## CsLaMo2O8 (P-3m1)
r²SCAN results
La quadrupolar coupling constant CQ (absolute value): 50.2 MHz
highest NQR transition frequency for La: 10.8 MHz
electric field gradient (EFG) Vzz at molybdenum nuclei: 0.72 ×10²¹ V/m²
ηQ(Mo): 0.00
Mo quadrupolar coupling constant CQ (absolute value): 0.382 MHz
highest NQR transition frequency for Mo: 0.115 MHz

## LiTl2MnBr5 (Cmc21)
r2SCAN+U+rVV10 results
mean Bader atomic volume of lithium: 3.8 Å^3
mean Bader atomic volume of thallium: 30.6 Å^3
mean Bader atomic volume of manganese: 12.7 Å^3
mean Bader atomic volume of bromine: 36.6 Å^3

## La2PbAt2 (P-3m1)
r2SCAN+rVV10 results
electron effective mass for density of states calculations: 1.1 m_e
300 K effective density of conduction-band states NC: 3e+19 cm^-3
energy difference between the first and second conduction bands: 1.25 eV
effective hole mass: 1.5 m_e
density-of-states mass md* for holes: 2.7 m_e
Nv at room temperature: 1.1e+20 cm^-3

## CsRb2SiF7 (P4/mbm)
r²SCAN results
elastic stiffness constant C11: 43.9 GPa
elastic stiffness constant C12: 23.9 GPa
elastic stiffness constant C13: 19.8 GPa
elastic stiffness constant C33: 63.4 GPa
elastic stiffness constant C44: 16.9 GPa
elastic stiffness constant C66: 17.2 GPa

## VWPd4 (P4/mmm)
r²SCAN results
remark: metallic, and in good metals electrons carry most of the heat
electronic thermal conductivity at room temperature from the Wiedemann–Franz law (PBEsol): 58 W/m·K
Pugh's ratio B/G: 2.35
longitudinal sound velocity: 5.01 km s⁻¹
transverse speed of sound: 2.61 km s⁻¹
mean sound speed: 2.92 km s⁻¹
T_Debye: 354 K
minimum lattice thermal conductivity κ_min: 0.94 W/m·K

## Y2SeI2 (R-3m)
r2SCAN+rVV10 results
average volume per atom: 31.2 Å³ per atom

## Rb3Y2SbTe6 (C2/m)
r2SCAN+rVV10 results
tellurium 5s occupation number per atom: 1.8
Te 5s-band center vs. VBM (occupied states): -10.11 eV
tellurium 5p occupation number per atom: 4.8
Te 5p-band center vs. VBM (occupied states): -1.55 eV

## titanium diantimonide (TiSb2) (Pnma)
r²SCAN results
average Ti Bader charge: 1.26 e
average Sb Bader charge: -0.63 e